VNi in No. 11 by HSE06 hybrid DFT => ΔEf -0.1 eV/atom
Nb4S3Se5 in P3m1 by HSE06+D3(BJ) => mean atomic volume 20 Å³ per atom
VMnFeSn in No. 216, using the TaMnFeSn cell parameters by PET-OMat-S (machine-learned potential) (remark: without LO-TO splitting) => highest optical phonon frequency at Γ 224 cm-1
InSb2O4Br in No. 123 by DFT (PBEsol) => me* 0.24 m₀